Computed values

According to HSE06 on r2SCAN geometries, an O atom (bonded to 2 In and 1 Zn; 3.25 Å from the defect) at interstitial H (charge +1; as a hydroxyl; nearest metals Ga at 2.5 Å, In at 2.7 Å, Zn at 3.0 Å, In at 3.2 Å and Ga at 3.6 Å) in amorphous InGaZnO4 (cooled at 270 K/ps) (remark: such values missed their lab check; a learned potential made the glass) has a C_Q(¹⁷O) of 5.87 MHz.